We ran rev-vdW-DF2 on the band of the Ge-O stretch of OH bonded to Ge (one mode per cell) at the reacting site after the step H2O(g) → OH* + H* (at neighbouring atoms of two dimers in one row (bare Ge and bare Ge)) on bare Si(001) slab with the (2×1) reconstruction (2.4 nm² surface cell) (remark: not checked against measurements; the product may have lower forms) and found that its I_IR per cell (E ⊥ surface) is 24 km/mol. When the band of the rock of CH3 bonded to C (mixed with the C-C stretch of CH3 bonded to C; the 4th highest in wavenumber of 5 such; 2 modes per cell) at the reacting site after the step O-HfCl3* + tBuOH → O-HfCl2(OtBu)* + HCl (earlier: HfCl4 binds at O-H and loses Cl as HCl) on α-cristobalite SiO2(101) with a single-silanol density of 4.9 nm⁻² (1.6 nm² surface cell) is calculated with r2SCAN+rVV10 (remark: not checked against measurements; the product may have lower forms), the I_IR per cell (E ⊥ surface) is 8.5 km/mol. We ran rev-vdW-DF2//r2SCAN+rVV10 on the reaction H2(g) → H* + H* (dissociative adsorption; H goes to the N rest atom and H to the In adatom) at an adatom and the nearest rest atom (bare In and bare N) on 2×2 In adatom structure of clean InN(000-1) (1.30 nm² supercell) (remark: r2SCAN+rVV10 missed its lab check on barriers) and found that its activation energy from the adsorbed state is 0.27 eV, its transition-state energy relative to the separated reactants is 0.18 eV and its backward reaction barrier is 2.57 eV. We ran rev-vdW-DF2 on adsorbed N2H4 on Rh(211) with preadsorbed Cl at 5.6 atoms/nm² (supercell area of 1.07 nm²) and found that its q_Bader(ads) is 0.37 e, its Δφ on adsorption is -0.15 eV and its highest harmonic wavenumber of the adsorbate is 3288 cm-1.